Computed values

Si(100)-(2×1), with one Br on each dimer atom, surface Br atom (bonded to Si; level with the surface's top heavy atom; one of 8 alike)
functional: r2SCAN on r2SCAN+rVV10 geometries
Bader charge of Br (ground state): -0.65 e
Bader charge of Br (with the core hole, counting its charge): 0.02 e

TiSi2(001) (Strukturbericht C54, clean surface), Br atom (bonded to H, and to Ti of the surface) of intact adsorbed HBr, coverage 0.64 per nm²
functional: r2SCAN on r2SCAN+rVV10 geometries
remark: the thin slab distorts; the surface is metastable, as it has a lower form; at best metastable, as a reacted form is lower
Bader charge of Br (ground state): -0.18 e
Bader charge of Br (with the core hole, counting its charge): 0.16 e
adsorbate's gain of Bader electrons with the core hole (which overstates the charge transfer): 0.78

(101) surface of α-cristobalite SiO2 with a single-silanol density of 4.9 nm⁻², Br atom (bonded to Al; accepting an H bond from O; one of 2 alike) of intact adsorbed AlBr3, coverage 0.61 per nm²
functional: r2SCAN on r2SCAN+rVV10 geometries
Bader charge of Br (ground state): -0.76 e
Bader charge of Br (with the core hole, counting its charge): 0.04 e
adsorbate's gain of Bader electrons with the core hole (which overstates the charge transfer): 0.08
range of the initial-state Br 3d5/2 shifts over the like atoms (highest less lowest): 0.12 eV

ZnSe [F-43m, cubic], Br on Se's site at the intrinsic stacking fault on (111), charge +1
functional: r2SCAN meta-GGA
Bader charge of Br (on the site nearest the fault plane): -0.59 e
distance from Br to its nearest atom (on the site nearest the fault plane): 2.699 Å
Bader charge of Br (far from the fault): -0.59 e
distance from Br to its nearest atom (far from the fault): 2.695 Å

hydroxylated α-Al2O3(0001) (15.3 bridging OH/nm²), Br atom (bonded to 3 F, and to O of the surface) of intact adsorbed BrF3, coverage 0.73 per nm²
functional: r2SCAN on r2SCAN+rVV10 geometries
Bader charge of Br (ground state): 1.44 e

(10-10)-oriented AlN whose outermost Al atoms each carry one NH2 and whose outermost N atoms each carry one H, Br atom (in AlBr2; bonded to Al; accepting 3 H bonds from N; one of 2 alike) of the adsorbed product of the step N-H* + AlBr3 → N-AlBr2* + HBr, coverage 1.08 per nm²
functional: r2SCAN on r2SCAN+rVV10 geometries
remark: the product may have lower forms
Bader charge of Br (ground state): -0.77 e
Bader charge of Br (with the core hole, counting its charge): 0.02 e
adsorbate's gain of Bader electrons with the core hole (which overstates the charge transfer): 0.18

Mo [Im-3m], Br migration by the interstitial mechanism, at the highest saddle for diffusion in three dimensions, Br next to 5 Mo, host Mo displaced off the lattice sites
functional: r2SCAN meta-GGA
Bader charge of Br: -0.77 e
Bader volume of Br: 15.1 Å³

hydroxylated monoclinic HfO2(-111) surface (2.3 terminal OH/nm², 2.3 bridging OH/nm²), Br atom (bonded to H, and to Hf of the surface; donating an H bond to O) of intact adsorbed HBr, coverage 0.76 per nm²
functional: r2SCAN on r2SCAN+rVV10 geometries
remark: at best metastable, as a reacted form is lower
Bader charge of Br (ground state): -0.35 e
Bader charge of Br (with the core hole, counting its charge): 0.26 e
adsorbate's gain of Bader electrons with the core hole (which overstates the charge transfer): 0.21

clean (110)-oriented NiAl surface, Br atom (bonded to Ti, and to Al of the surface; one of 4 alike) of intact adsorbed TiBr4, coverage 1.08 per nm²
functional: r2SCAN on r2SCAN+rVV10 geometries
Bader charge of Br (ground state): -0.66 e
Bader charge of Br (with the core hole, counting its charge): -0.06 e
adsorbate's gain of Bader electrons with the core hole (which overstates the charge transfer): 0.58

clean (110)-oriented RuAl surface, Br atom (bonded to Si; one of 2 alike) of intact adsorbed SiBr4, coverage 1.00 per nm²
functional: r2SCAN on r2SCAN+rVV10 geometries
remark: at best metastable, as a reacted form is lower; a charge-transfer final state, so the main line may lie higher
Bader charge of Br (with the core hole, counting its charge): -0.06 e
adsorbate's gain of Bader electrons with the core hole (which overstates the charge transfer): 0.90

Ru [P63/mmc, hexagonal], Br hopping between interstitial positions, at the highest saddle for diffusion within the (001) plane, Br next to 7 Ru
functional: r2SCAN meta-GGA
Bader charge of Br: -0.27 e
Bader volume of Br: 12.5 Å³

ZnO [P63mc], Br on O's site at the prismatic stacking fault on (11-20), with a shift of 1/2[1-101], charge +1
functional: r2SCAN meta-GGA
Bader charge of Br (on the site nearest the fault plane): -0.58 e
distance from Br to its nearest atom (on the site nearest the fault plane): 2.455 Å
Bader charge of Br (far from the fault): -0.56 e
distance from Br to its nearest atom (far from the fault): 2.467 Å

clean NiSi(010) surface (indexed in Pnma with b as the shortest axis), Br atom (bonded to Si of the surface) of adsorbed atomic Br, coverage 0.89 per nm²
functional: r2SCAN on r2SCAN+rVV10 geometries
remark: the thin slab distorts; the surface is metastable, as it has a lower form
Bader charge of Br (ground state): -0.68 e
Bader charge of Br (with the core hole, counting its charge): -0.04 e
adsorbate's gain of Bader electrons with the core hole (which overstates the charge transfer): 0.37

β-Si3N4 (0001) with surface densities of 6.0 nm⁻² for NH2 and 6.0 nm⁻² for NH, Br atom (bonded to Ti; accepting 2 H bonds from N; one of 4 alike) of intact adsorbed TiBr4, coverage 0.67 per nm²
functional: r2SCAN on r2SCAN+rVV10 geometries
remark: less sure, as electrons probably drifted into a level that the hole pulls down
Bader charge of Br (with the core hole, counting its charge): 0.08 e
adsorbate's gain of Bader electrons with the core hole (which overstates the charge transfer): 0.20

clean (100)-oriented MgO surface, Br atom (bonded to Mg of the surface; accepting an H bond from O) of reacted HBr (split into Br (on Mg) and H (on O)), coverage 0.71 per nm²
functional: r2SCAN on r2SCAN+rVV10 geometries
remark: other products may be lower
Bader charge of Br (ground state): -0.80 e
Bader charge of Br (with the core hole, counting its charge): 0.03 e
adsorbate's gain of Bader electrons with the core hole (which overstates the charge transfer): 0.17